DFT results

Within LDA, an ultrathin sheet of CdGeI4 (Pm, monoclinic) (1 layer) is found to have an ionization potential (IP) of 5.8 eV. Within PBE+D4, a (001) slab of monoclinic GaAlO3 (11.2 Å film) is found to have an ionization potential (IP) of 7.1 eV. The (11-20) surface of BeZnO2 (P3m1) (4.5 Å film) was studied in PW91, where its ionization potential (IP) equals 6.1 eV. A (110) slab of tetragonal LiInO2 (9.2 Å film) was studied in TPSS, where its ionization potential (IP) equals 5.4 eV.